DFT results

formula	symmetry	case	method	energy difference ΔE with respect to the unstrained lattice [meV/atom]	axial stress under uniaxial loading (tensile positive) [GPa]
WMo	Amm2	+0.75% uniaxial strain along [010]	EAM (force field)	1.053	2.830